Computed values

Compound	Symmetry	System	Theory	θD from elastic constants [K]	expt.
BiPd	#194	-	DFT-PBEsol	177.8	BiPd (α, monoclinic P2_1, P21): Debye temperature 162 K (single crystal, calorimetric)
GaInScN3	#156	-	DFT-PBEsol	588.4	-
CaCd	Pm-3m	on the lattice of SrCd	DFT-PBE	184.5	-
NbMo2	P-3m1	-	DFT-PBEsol	429.2	-
ordered Sn0.25Si0.75	#42	-	DFT-PBEsol	361.5	-
TiSiC2	#115	-	DFT-PBEsol	591.4	-
AlCuAg2	#156	-	DFT-PBEsol	287.2	-
RhCuAl2	P4/mmm	-	DFT-PBEsol	457.1	-
YKS2	#166	biaxial ε∥ = +0.75%, (0001) plane	DFT-PBEsol	344.7	-
Cu2AlTi	#99	-	DFT-PBEsol	380.9	-
L10 ZnPt	-	-	DFT-r2SCAN	299.9	-
ordered In0.5Al0.5P	#115	-	DFT-PBEsol	375.0	-
PdSr2Se3	#71	-	DFT-PBEsol	228.1	-
CuRu2Ti	#123	-	DFT-PBEsol	409.7	-
AlCu	#194	-	DFT-r2SCAN	423.7	-
TaAu	#123	-	DFT-PBEsol	273.9	-
Ru2AgNi	#139	-	DFT-PBEsol	376.4	-
AlGa2As3	#156	-	PET-OMAD-S (machine-learned potential)	325.6	-
ordered Nb0.5Ta0.5W	#123	-	DFT-PBEsol	299.9	-
NbSiC2	P3m1	-	DFT-r2SCAN	634.5	-
TiMo3	P4/mmm	-	DFT-r2SCAN	375.9	-
ordered Cd0.5Mg0.5S	#156	-	DFT-PBEsol	256.7	-
AlCuRh2	#123	-	DFT (LDA)	440.6	-
HfSiC2	#156	-	DFT-PBEsol	416.4	-